Simulation summary

| compound | system | theory | remark | EB(Zr 3d5/2) (adsorbate-free surface E_vac = 0, calibrated to one experimental line) [eV] |
|---|---|---|---|---|
| hydroxylated m-ZrO2(-111) slab with 4.5 bridge-bonded OH per nm² of surface | surface Zr atom (bonded to 6 O, and to Cl of the adsorbate; 1.5 Å below the adsorbate-free surface's top heavy atom) beside reacted SOCl2 (split into OS (on O and Zr), HCl (with H from the slab, on Zr) and Cl (on Zr)), surface concentration Γ = 0.75 nm⁻² | r2SCAN ΔSCF on r2SCAN+rVV10 geometries | its lab check passed, but had no case like this; its calibration, in a metal, may not carry over; other products may be lower; less sure for a transition metal in a compound | 186.26 |